Calculated properties

Formula, Case, Functional, Remark, Result
gas-phase reaction [Ti(NHMe)4]2 → 2 Ti(NHMe)4, -, ωB97M-V//PBE0-D3(BJ), not checked against measurements, 298 K dissociation enthalpy 110.0 kJ/mol; ΔG_rxn at 298 K and 1 bar 29 kJ/mol; ΔG_rxn at 500 K and 1 bar -24 kJ/mol; ΔG_rxn at 700 K and 1 bar -74 kJ/mol
a-SiO2 with a surface OH coverage of 4.1 per nm², "MoCl5 adsorbed on a full inhibitor layer of trimethoxy(propyl)silane (bound by Si(nPr)(OMe)3 + H* → SiC5H13O2* + CH4O; 2.8 per nm²), less one molecule per cell,, 1.45 nm² cell", transition-state theory on HSE06-D3(BJ)//r2SCAN+rVV10, not checked against measurements; one patch of a glass that a learned potential made; the slab has a lower form; with estimated vibrations, Arrhenius activation energy for molecular desorption (400 °C) 1.17 eV; log10 of the molecular desorption rate constant in s⁻¹ at 250 °C 6.7; log10 of the molecular desorption rate constant in s⁻¹ at 400 °C 9.2; log10 of the molecular desorption rate constant in s⁻¹ at 550 °C 10.8
"slab model of the tetragonal HfO2 (100) surface (P42/nmc, free-standing, 8 cation layers)", "indexed on a 3.6 × 3.6 × 5.2 Å cell, at +3% biaxial strain, bare", PBEsol on r2SCAN+rVV10 geometries, "not checked against measurements; the film left that phase as it relaxed, and what it became depends on the search", "slab excess energy over the equally strained bulk, divided by the combined area of both faces 1.228 J/m^2; relative energy (unstrained monoclinic P21/c bulk taken as zero) 559.7 meV per cation; magnitude of the vacuum-level step across the film 0.00 eV"
isolated system of one neutral selenium atom and one neutral lutetium atom, "lowest electronic state found, spin-unrestricted", scalar-relativistic r2SCAN, -, N_α − N_β at R = 1.5 Å 1; N_α − N_β at R = 1.6 Å 1; N_α − N_β at R = 1.8 Å 1; N_α − N_β at R = 2 Å 1; N_α − N_β at R = 2.2 Å 1
gas-phase dissociative electron attachment e⁻ + Ag(dmae) → Ag + dmae⁻, dmae: 2-dimethylaminoethoxo, B2GP-PLYP-D3(BJ)//ωB97X-D3(BJ), not checked against measurements, thermodynamic threshold energy at 0 K 0.47 eV
"H-transfer step from adsorbed NH2N to the Cu(111) surface, NH2N* → NHN* + H*", -, rev-vdW-DF2, not checked against measurements, energy of reaction with all species adsorbed separately 0.49 eV
Y adatom on a free-standing 1H-MoSe2 monolayer containing a single top-layer Se vacancy, where it lands from above, r2SCAN+rVV10, -, q_Bader(Y) 1.55 e; μ_Y (Hirshfeld) 0.18 Bohr magnetons; total spin moment of the cell 1 Bohr magnetons; nearest-neighbour Y–Mo distance 2.90 angstrom; nearest-neighbour Y–Se distance 3.05 angstrom
clean Mo(110) surface, "reaction Si(nBu)(OH)3 → C4H11O3Si* + H* (by O-H scission; Si(nBu)(OH)3 = butyltrihydroxysilane), 1.12 nm² cell, gas at 10 Pa", transition-state theory on optB88-vdW//r2SCAN+rVV10, r2SCAN+rVV10 missed its lab check on sticking probabilities; with estimated vibrations, "Arrhenius parameter E_a for the rate constant from the adsorbed state at 250 °C 0.24 eV; log10 of the first-order rate constant for reaction of the adsorbed species, in s⁻¹, at 250 °C 11.8; log10 k_r (reverse reaction, k_r in s⁻¹) at 250 °C -4.1; log10 of the reaction probability per impingement at T = 250 °C 0.0"